Computed values

1. tetragonal RhY₂Mg (P4/mmm), In_Mg defect, 1/8 substitution: HSE06 substitutional energy -1.11 eV
2. orthorhombic Sc₃Se₂ (Pnma), W_Sc defect (site 2 of 3), 1/24 substitution: PBEsol substitutional energy 3.23 eV